Formula; Symmetry; Case; expt.; Theory; Energy of formation [eV per atom]
TiO(SeO₄); Pnma; -; -; DFT (r2SCAN); -1.7
Mg₂PdB₂; P6₃/mmc; -; -; DFT (r2SCAN); -0.3
MoOClF; Immm; -; -; r²SCAN+rVV10; -2.0
LiSi₈; P4̄3m; -; -; DFT (PBEsol); 0.0
CsSnSb; P6₃mc; -; -; DFT (r2SCAN); -0.4
Sr₆N₃HI₂; P3̄m1; -; -; r²SCAN+rVV10; -1.2
BaGe₅; P6/mmm; -; -; DFT (r2SCAN); -0.1
Pb(IO₃)F; Pm; -; -; DFT (r2SCAN); -1.0
SrO; P6₃/mmc; -; SrO (Fm-3m): formation enthalpy = -144.4 kcal/mol, or -3.131 eV/atom (298 K); r²SCAN+rVV10; -3.0
Sn₂SiSF₆; P1; -; -; r²SCAN+rVV10; -2.5
CsRhPt₃P₂; P4/nmm; -; -; DFT (r2SCAN); -0.6
Zr₃C₂; Fddd; -; -; DFT (r2SCAN); -0.9
CsAuCl₃; I4/mcm; without spin polarization; -; r²SCAN+rVV10; -1.3
Zn₂PI; R3̄m; -; -; r²SCAN+rVV10; -0.2
KNaB2O4; R3; -; -; DFT (r2SCAN); -2.4
La₄Pd₁₂Sb; Im3̄m; -; -; DFT (r2SCAN); -0.9
Rh₃PbSn₂; P6̄2m; -; -; DFT (r2SCAN); -0.4
PbHfO3; Amm2; -; -; hybrid DFT (HSE06); -2.6
ordered In₁.₅Al₀.₅Se₂.₅S₀.₅; P1; -; -; r²SCAN+rVV10; -0.8
Hg₂AlPSe₂; Cc; -; -; hybrid DFT (HSE06); -0.5
Na3PO4; P-43n; no spin; Na3PO4 (P-421c): formation enthalpy = -1925 kJ/mol, or -2.494 eV/atom (298 K); DFT (r2SCAN); -2.3
(HF)(NF₃); P2₁; -; -; r²SCAN+rVV10; -0.9
Zr2CuSb3; P-4m2; -; -; DFT (r2SCAN); -0.5
MgRuAs; P4/nmm; -; -; DFT (r2SCAN); -0.5
Ba(NO2)I; Pnma; -; -; r²SCAN+rVV10; -1.4
Li2SiN2; I-42d; -; -; r²SCAN+rVV10; -1.1
Te₂Se; P3m1; -; -; optB86b-vdW; 0.0
Ca4TiN4; P-1; -; -; DFT (PBEsol); -1.3
InTiNbN₄; Cmc2₁; -; -; DFT (r2SCAN); -0.8
Hg2HfCl6; P-1; -; -; HSE06+D3; -1.4
BaCa3Ti4O12; Pm; -; -; r²SCAN+rVV10; -3.5
Li₂CaTiO₄; I4̄2m; -; -; DFT (r2SCAN); -2.9